Calculated properties

Calculations on a Zn atom (bonded to 4 O; 3.58 Å from the defect) (the higher in coupling of 2 such) at interstitial H (charge +1; as a hydroxyl; nearest metals Ga at 2.3 Å, Zn at 2.6 Å, Zn at 2.9 Å, Zn at 3.6 Å and Zn at 3.6 Å) in reduced-density amorphous InGaZnO4 (ρ = 5.53 g cm⁻³) with r²SCAN (remark: such values missed their lab check; a learned potential made the glass; includes a lasting rearrangement of the glass; the sign means little, as η is near 1) yield a C_Q(⁶⁷Zn) of 28.0 MHz and an asymmetry ηQ of the quadrupole coupling tensor of 0.97.